Calculations on the cobalt interstitial in alpha-Al₂O₃ (space group R3̄c, rhombohedral) (charge +3, atom: Co with 6 O at 1.88 Å and 2 Al at 2.26 Å, part of the defect) with PBEsol ΔSCF on r2SCAN geometries (remark: such values missed their lab check, which had only other elements; less sure, as charge may have moved towards the hole) yield a core-level Co 2p binding-energy shift (relative to Co on Al's site at charge 0) of 1.74 eV.